Calculations on InGa4Sb5 [R3m] (at 6 GPa) with HSE06 hybrid DFT yield a computed bandgap of 0.9 eV.
With DFT (PBEsol), we obtain for tetragonal ZrAu [#129] a c13 of 112.8 GPa, a c33 of 216.6 GPa, a c44 of 80.86 GPa, a Poisson's ratio from the Hill-averaged bulk and shear moduli of 0.308, a polycrystalline P-wave velocity of 4.299 km/s and a transverse sound velocity vt of the polycrystalline aggregate of 2.264 km/s.
Calculations on tetragonal CsRbCa2AsSb [#99] with DFT (PBEsol) yield a GH of 10.44 GPa, a Hill Young's modulus EH of 26.53 GPa, a c11 of 41.84 GPa, a c12 of 5.63 GPa and a c13 of 12.51 GPa.
Calculations on HfNb2Al [P4/mmm] with PET-OMAD-S (machine-learned potential) yield a lowest optical-branch frequency at the BZ center (negative for an imaginary mode) of 120.5 cm^-1.